Simulation summary

| Compound | Case | Functional | Remark | Result |
|---|---|---|---|---|
| amorphous SiO2 with 4.1×10¹⁴ OH/cm² | reaction Mo(CO)6 → Mo(CO)5* + CO at a full inhibitor layer of bis(dimethylamino)dimethylsilane (bound by SiMe2(NMe2)2 + H* → SiC4H12N* + C2H7N; 2.1 per nm²), less one molecule per cell,, 1.45 nm² cell, gas at 10 Pa | transition-state theory on optB88-vdW//r2SCAN+rVV10 | not checked against measurements; one patch of a glass that a learned potential made; the reference layer relaxed to a lower form; the slab has a lower form; with estimated vibrations | log₁₀ of the net reaction rate per surface site (s⁻¹) at 150 °C, side reactions ignored -7.5; log₁₀ of the net reaction rate per surface site (s⁻¹) at 250 °C, side reactions ignored -6.0; log₁₀ of the net reaction rate per surface site (s⁻¹) at 350 °C, side reactions ignored -5.0 |
| amorphous Al2O3 with 7.2×10¹⁴ OH/cm² | reaction O-H* + HfCp2Me2 → O-Hf(C5H5)Me2* + CpH (HfCp2Me2 = bis(cyclopentadienyl)dimethylhafnium), 1.11 nm² cell, gas at 10 Pa | transition-state theory on ωB97M-V//r2SCAN+rVV10 | r2SCAN+rVV10 missed its lab check on sticking probabilities; a lower path may exist; includes a surface proton's move; one patch of a glass that a learned potential made; the slab has a lower form; with estimated vibrations | log₁₀ of the net reaction rate per surface site (s⁻¹) at 150 °C, side reactions ignored -2.0; log₁₀ of the net reaction rate per surface site (s⁻¹) at 250 °C, side reactions ignored -2.2; log₁₀ of the net reaction rate per surface site (s⁻¹) at 350 °C, side reactions ignored -2.3; log₁₀ of the net reaction rate per surface site (s⁻¹) at 450 °C, side reactions ignored -2.3 |